Crystal & Space group & System & Functional & Remark & Isotropic ²⁹Si hyperfine coupling a [MHz] & Axial ²⁹Si hyperfine coupling b (A∥ = a + 2b) [MHz] \\
\hline
4H-SiC & - & point defect Si$_\text{C}$, 4H polytype, charge +1, spin 1/2, on the quasi-cubic site of C, about C1 symmetry, nucleus: Si with 4 C at 1.88 to 1.90 Å, 4.78 Å from the atom with the most spin & DD-PBE0 on HSE06 geometries & rough, as it's sensitive to the k-mesh; the isotropic part lacks core polarization & 8.48 & -3.64 \\
low quartz (SiO$_2$) & - & point defect F$_\text{i}$, charge 0, spin 1/2, about C1 symmetry, nucleus: Si with 4 O at 1.59 to 1.62 Å, 3.63 Å from the atom with the most spin & DD-PBE0 on HSE06 geometries & the isotropic part lacks core polarization & -6.38 & -1.26 \\
diamond cubic Si & Fd-3m & Ga$_\text{Si}$-In$_\text{Si}$ complex, charge -1, spin 1/2, about C3v symmetry, nucleus: Si with 4 Si at 2.35 to 2.36 Å, 5.78 Å from the atom with the most spin, mean of 3 alike & r2SCAN on HSE06 geometries & the isotropic part lacks core polarization & -13.5 & -1.93 \\
β-Si$_3$N$_4$ & P6$_3$/m & Si$_\text{N}$-V$_\text{N}$ complex, charge +1, spin 1/2, on the N site with 3 Si at a mean 1.73 Å and the N site with 3 Si at a mean 1.74 Å, about C1 symmetry, nucleus: Si with 2 N at 1.79 to 1.82 Å and 1 Si at 2.22 Å, 2.62 Å from the atom with the most spin & HSE06 & the isotropic part lacks core polarization & 66.3 & -11.6 \\
zinc blende SiGe & F-43m & point defect Si$_\text{i}$, an ordered alloy, charge +1, spin 1/2, about C1 symmetry, nucleus: Si with 4 Si at 2.34 to 2.41 Å and 1 Ge at 2.74 Å, part of the defect, 2.41 Å from the atom with the most spin & r2SCAN on HSE06 geometries & this charge is never the stable one; sensitive to the k-mesh; the isotropic part lacks core polarization & 3.44 & 1.93 \\
sinoite (Si$_2$N$_2$O) & - & C$_\text{N}$-V$_\text{N}$ complex, charge +3, spin 1/2, about C1 symmetry, nucleus: Si with 1 O at 1.62 Å, 2 N at 1.70 to 1.73 Å and 1 C at 1.85 Å, 1.85 Å from the atom with the most spin & PBEsol on HSE06 geometries & the isotropic part lacks core polarization & 23.9 & -0.38 \\
HfSiO$_4$ & I4$_1$/amd & point defect Si$_\text{Hf}$, charge +2, spin 1, about C1 symmetry, nucleus: Si with 5 O at 1.70 to 1.91 Å and 1 Si at 2.52 Å, part of the defect, 2.68 Å from the atom with the most spin & DD-PBE0 on HSE06 geometries & a lower, rearranged state exists; the isotropic part lacks core polarization & 0.58 & -0.27 \\